1. SrGe$_{2}$BrCl$_{5}$ in Cm: SCAN+rVV10 (remark: doubtful: the cells may differ in a second way, such as a distortion that only some of them made, so their differences needn't come from the stated change) formation energy from the elements -1.50 eV per atom
2. SbInO3 in R3c: DFT-LDA (remark: doubtful: it includes the strain energy of another functional's geometry) formation energy from the elements -1.71 eV per atom
3. AuHg2BSe2S2 in Pmn21: HSE06 hybrid DFT formation energy from the elements -0.19 eV per atom
4. KGeF$_{3}$ in P2$_{1}$/m: DFT (PBEsol) formation energy from the elements -2.47 eV per atom
5. silver indium tin antimonide Ag$_{4}$In$_{3}$SnSb$_{4}$ in Pm: PET-OMAD-S (machine-learned potential) formation energy from the elements 0.02 eV per atom
6. Mo$_{3}$WSe$_{4}$Te$_{4}$ in P3m1: HSE06 hybrid DFT (remark: doubtful: it includes the strain energy of another functional's geometry) formation energy from the elements -0.47 eV per atom
7. Sr2Ca2Mg2Sb3As in Cm: SOGGA formation energy from the elements -0.92 eV per atom
8. cobalt aluminum silicide Co$_{2}$AlSi in Fm$\bar{3}$m: TPSS (remark: doubtful: it includes the strain energy of another functional's geometry) formation energy from the elements -0.63 eV per atom
9. intermetallic Sr$_{2}$PtAu$_{3}$ in R$\bar{3}$m: HSE06 hybrid DFT formation energy from the elements -0.65 eV per atom
10. BiYK$_{2}$Se$_{2}$S$_{2}$ in P2/m: mBEEF formation energy from the elements -1.47 eV per atom
11. potassium silver fluoride KAgF$_{2}$ in R$\bar{3}$m: vdW-DF2 formation energy from the elements -2.22 eV per atom
12. intermetallic LaYGa$_{2}$Al$_{2}$ in P$\bar{3}$m1: DFT (PBEsol) formation energy from the elements -0.60 eV per atom